Computed values

Calculations on one excess Al atom in hydrogenated a-SiCN at 39 at.% H (charge: +1, configurational average over supercells) with r²SCAN (remark: the glass is a bond-switching model) yield a Bader charge of Al (at the transition state of migration) of 1.40 e, a distance from Al to its nearest atom (at the transition state of migration) of 1.92 Å and a strain energy of the glass (at the transition state of migration) of 2.44 eV.

Calculations on an isolated [110] nanowire with a diameter of 0.46 nm, made of triniobium aluminide (Pm-3n, No. 223) (7 atoms/cell, cell formula Al2Nb5) with r²SCAN (remark: magnetic here, unlike the bulk, perhaps spuriously) yield a density of states at the Fermi level (broadened, with the Fermi level inside its gap) of 0.0244 states/(eV atom).

Calculations on hafnium disilicide (Cmcm, No. 63) (C49 structure with c < a < b, shearing of (100) planes toward [001], other stresses fully relaxed) with r²SCAN (remark: not checked against measurements; in r2SCAN an instability sets in before the peak) yield an engineering shear strain at the peak stress of 24.5 %.

Calculations on an extra Br atom in amorphous Ti35Si22N43 (in one cell, at the most stable site, with nearby atoms Ti 2.52, Ti 2.63, Ti 2.69, Ti 2.71 Å away, without zero-point energy) with RPBE on rescaled r²SCAN geometries (remark: not checked against measurements; a site's energy may be too low, if the glass itself settled; a most stable site has a host atom moved to another place, and a lower one may have been missed; a learned potential made the glass) yield a solution energy at the most stable site (per atom, from Br2 gas) of 0.07 eV.

Calculations on a zero-bias MIM junction of FE ZrO2(001) (Pca2_1) with W(110) on both sides (8 cation planes thick, bcc W strained to fit the film, abrupt single-domain model, polarization counted from cubic fluorite, with 1/2 O added for each outermost cation at its top interface, polarized away from the top interface, planes counted from the interface that the polarization points away from) with r²SCAN+rVV10 (remark: not checked against measurements) yield a mean cation Bader charge in cation plane 7 of 2.67 e and a mean cation Bader charge in cation plane 8 of 2.28 e.

With GGA-PBEsol, we obtain for the band of the bend of CH bonded to two C and Ru (mixed with the C-C stretch of CH bonded to two C and Ru; the 2nd highest in wavenumber of 4 such; one mode per cell) at the reacting site after the step N-H* + Ru(EtCp)(dmpd) → N-Ru(EtCp)* + Hdmpd (dmpd = 2,4-dimethylpentadienyl) on β-Si3N4(0001) with 6.0 NH2/nm² and 6.0 NH/nm² (1.5 nm² supercell) (remark: not checked against measurements; the product may have lower forms; rough, from few k-points) an infrared intensity (per cell, summed over both in-plane directions) of 3.8 km/mol.

Calculations on oxygen interstitial (O_i) in amorphous In2O3 (at a site where it sits at charge 0 as a peroxide ion, one O bonded to In at 2.16 and 2.22 Å, the other O to In at 2.11, 2.33 and 2.53 Å, EF at the CBM, referenced to ½O2) with DD-PBE0 (remark: a learned potential made the glass; not checked against measurements, and a related check on crystals missed; a single hole may be bound too weakly; one site in one model) yield a formation energy (charge -1) of 0.18 eV.

With HSE06 on r²SCAN geometries, we obtain for a Zn atom (bonded to 4 O at 1.95 to 2.05 Å) in amorphous GaZnO_x (Ga/Zn = 1/5) (melt-quench model no. 6, without defects) (remark: such values missed their lab check; a learned potential made the glass) a quadrupole coupling C_Q of ⁶⁷Zn of -19.2 MHz.

Calculations on a complex of Y at the Al position and C at the N position in aluminum nitride (charge +3, C1 symmetry, local vibrational mode: the only one, mainly a stretch of N-C) with r²SCAN (remark: the structure may be metastable in r2SCAN) yield an isotope shift of the harmonic wavenumber (¹³C in place of ¹²C at the defect's C) of -24.9 cm-1 and an isotope shift of the harmonic wavenumber (¹⁵N in place of ¹⁴N at an N 1.40 Å from the defect's C) of -14.5 cm-1.

With CCSD(T)//ωB97X-D3(BJ), we obtain for the oxidative addition reaction Rh(CH2CHCH2)(CO) + SiHCl3 → RhH(CH2CHCH2)(SiCl3)(CO) in the gas phase (remark: the same calculation in ωB97M-V missed its lab check on transition metals' reaction enthalpies; the bond is only partly broken in the product) a reaction enthalpy at 298 K of -160.5 kJ/mol.

Calculations on magnesium fluoride (P42/mnm, No. 136) (rutile-type, [010] shear of (001) planes, otherwise stress-free) with r²SCAN yield a shear modulus (at small strain) of 58 GPa.

Calculations on Ca solute in nickel disilicide (Fm-3m, No. 225) (element-rich limits at μi = μi(pure element) or where a vacancy formation energy reaches zero, other compounds neglected) with r²SCAN (remark: this method missed its lab check) yield an equilibrium activation energy of diffusion by Si vacancies, from its most stable site (Ni-rich) of 0.77 eV and an equilibrium activation energy of diffusion by Si vacancies, from its most stable site (Si-rich) of 0.94 eV.